Sc5Sb4Se in Immm
functional: r2SCAN+SOC
density of states within about 0.2 eV of the Fermi energy: 0.261 states/eV per atom

InSb5Se4Te5 in Cm, No. 8, nanosheet, layer number N = 1
functional: MACE-MPA-0+D3(BJ) (machine-learned potential)
cleaving energy: 0.42 J m⁻²

Ca3Au4Zn7 in P-1, No. 2, neutral Zn vacancy (VZn) (next to 4 Au, 4 Ca and 3 Zn), 28-atom supercell, referenced to the pure elements
functional: PET-MAD-S 1.6 (machine-learned potential)
formation enthalpy: 0.65 eV

HfZrCTe in P63mc, neutral Te vacancy, 32-atom cell
functional: MS-PBEl
density of states within about 0.4 eV of the Fermi energy: 0.318 states/eV per atom

Ba12Sr10CaMg in C2/m, No. 12
functional: WC
theoretical bandgap energy: 0.00 eV

MoAlN2 in P3m1, C substituting for N (next to 3 Al and 1 Mo), 25% C
functional: AM05
density of states within about 0.4 eV of the Fermi energy: 0.448 states/eV per atom

Ti2Mo3Si4 in P21/c, No. 14
functional: r2SCAN meta-GGA
shortest interatomic distance d_min: 2.410 Å

HfAgCuIn, (110) slab, roughly 14 Å in thickness, outermost Ag sites occupied by Li
functional: DFT (PBEsol)
mean distance to the closest neighbouring atom: 2.750 Å
height difference Δz between the highest and lowest atoms: 13.38 Å
separation between a replacement atom and the closest atom in the rest of the thin film: 2.804 Å

Hg6SSe2Te3 in P1, No. 1, neutral antisite Se on the Te sublattice (SeTe) (site 1 of 3), periodic cell with 36 atoms
functional: TM
theoretical highest occupied to lowest unoccupied eigenvalue gap: 0.000 eV

Mg2OS in Pmmn, No. 59, neutral H interstitial defect (H_i), periodic cell with 32 atoms
functional: r2SCAN meta-GGA
maximum displacement of a host atom from its unrelaxed position: 0.304 Å

ordered W0.5Mo4.5Ge3 in C2, No. 5, vanadium substitutional on Mo (6-fold site), 1 out of 18
functional: WC
density of states within about 0.4 eV of the Fermi energy: 0.669 states/eV per atom

As4O2Se3S in Cm, No. 8
functional: SevenNet-0+D3(BJ) (machine-learned potential)
Γ-point frequency of the computational cell's topmost phonon branch: 604.3 cm⁻¹